First-principles data

Cl_Si substitutional defect at the (110) twin boundary in MnP-type NiSi, most open Si substitutional site, solute coverage 1/0.68 nm⁻²; r²SCAN (remark: not checked against measurements); segregation energy relative to a substitutional site in bulk NiSi (negative = favorable segregation) -0.49 eV